{"formula": "CdZn3Te4", "sg": "P-4m2", "case": "(001) plane strained biaxially by -1.6%", "xc": "DFT (PBEsol)", "lowest optical-branch frequency at the BZ center (negative for an imaginary mode) [cm-1]": 35.38}
{"formula": "InGa5BAs7", "sg": "R3m", "xc": "DFT (PBEsol)", "polycrystalline shear modulus in the Voigt-Reuss-Hill approximation [GPa]": 40.56, "Hill Young's modulus E_H [GPa]": 102.2, "c11 [GPa]": 124.7, "c12 [GPa]": 45.12, "c13 [GPa]": 35.80, "c33 [GPa]": 155.1}
{"formula": "SrCaAgSb", "sg": "F-43m", "xc": "r2SCAN meta-GGA", "lowest optical-branch frequency at the BZ center (negative for an imaginary mode) [cm-1]": 63.36}
{"formula": "Zr7Cr", "sg": "Cmmm", "xc": "r2SCAN meta-GGA", "remark": "without LO-TO splitting", "highest Γ-point phonon frequency [cm-1]": 210}
{"formula": "In2Al2PSb3", "sg": "P3m1", "xc": "r2SCAN+rVV10", "remark": "doubtful: it includes the strain energy of another functional's geometry", "enthalpy of formation [eV per atom]": -0.23}
{"formula": "ottemannite (tin sesquisulfide)", "case": "+1% strain applied along the [010] axis", "xc": "PET-MAD-S 1.6 (machine-learned potential)", "lowest optical-branch frequency at the BZ center (negative for an imaginary mode) [cm-1]": 29.52}
{"formula": "CsKCd2SPo2", "sg": "Cm", "xc": "DFT (PBEsol)", "remark": "doubtful", "one-third of the trace of the high-frequency dielectric tensor": 7.061, "directionally averaged long-wavelength refractive index": 2.657}
{"formula": "BaGaAlTe4", "sg": "P4/nbm", "xc": "DFT (PBEsol)", "remark": "doubtful", "one-third of the trace of the high-frequency dielectric tensor": 8.340, "directionally averaged long-wavelength refractive index": 2.888}
{"formula": "Ba3Sc2O7", "sg": "I4/mmm", "xc": "r2SCAN meta-GGA", "lowest optical-branch frequency at the BZ center (negative for an imaginary mode) [cm-1]": 66.66}
{"formula": "Ta3PtB4", "sg": "Pmmm", "xc": "vdW-DF-cx", "remark": "doubtful: it includes the strain energy of another functional's geometry", "enthalpy of formation [eV per atom]": -0.72}
{"formula": "Ta2W2S7Se", "sg": "P3m1", "xc": "rVV10", "volume [Å^3/atom]": 19.6}
{"formula": "AlGa3S6", "sg": "P1", "xc": "DFT (PBEsol)", "one-third of the trace of the high-frequency dielectric tensor": 5.982, "directionally averaged long-wavelength refractive index": 2.446}
{"formula": "SrO2", "sg": "Cmcm", "xc": "DFT-LDA", "calculated VBM–CBM gap [eV]": 2.42}
{"formula": "Sn2MoSiO6", "sg": "R3", "xc": "optB86b-vdW", "electronic DOS in a window of about ±0.2 eV centered on the Fermi energy [states/eV per atom]": 0.453, "spin polarisation of the electronic states near the Fermi level [%]": 100, "largest single-site spin moment (m_max) [μ_B]": 1.590}
{"formula": "MgZnTl2F6", "sg": "Fm-3m", "xc": "PET-MAD-S 1.6 (machine-learned potential)", "volume [Å^3/atom]": 13.7}
{"formula": "TiTaGe", "sg": "Pmmn", "xc": "DFT (PBEsol)", "density ρ [g/cc]": 10.03, "mean nearest-neighbour (NN) spacing [Å]": 2.623, "cell length a [Å]": 3.458, "b-axis lattice constant [Å]": 4.053, "c-axis length [Å]": 7.126, "mean distance d_avg of the 10 nearest atoms from the Ta site [Å]": 2.764}
{"formula": "glaserite-type K3YV2O8", "xc": "DFT (PBEsol)", "calculated min. direct gap [eV]": 3.494}
{"formula": "magnesium sulfide (MgS)", "sg": "P6_3mc", "xc": "r2SCAN meta-GGA", "ΔE (vs. P42/mnm phase) [meV atom⁻¹]": -22.54}
{"formula": "La2Y2O", "sg": "P4/mmm", "xc": "optB88-vdW", "electronic DOS in a window of about ±0.4 eV centered on the Fermi energy [states/eV per atom]": 1.028}
{"formula": "TaNbW2C2", "sg": "P3m1", "xc": "MACE-MPA-0 (machine-learned potential)", "enthalpy of formation [eV per atom]": -0.32}
{"formula": "Cu2GaBSe4", "sg": "I-4", "xc": "optB88-vdW", "m_e* [m_0]": 0.12}
{"formula": "Eu2PdPtGe6", "sg": "Amm2", "xc": "TASK", "electronic DOS in a window of about ±0.2 eV centered on the Fermi energy [states/eV per atom]": 0.516, "spin polarisation of the electronic states near the Fermi level [%]": 39.01, "largest single-site spin moment (m_max) [μ_B]": 6.493}
{"formula": "ZrAuZnSn", "sg": "Pmmm", "xc": "PET-OMat-S (machine-learned potential)", "lowest optical-branch frequency at the BZ center (negative for an imaginary mode) [cm-1]": 36.48}
{"formula": "YPd2Al3", "sg": "P6/mmm", "case": "(10-10) plane strained biaxially by -1.5%", "xc": "PBEsol+SOC", "electronic DOS in a window of about ±0.2 eV centered on the Fermi energy [states/eV per atom]": 0.426}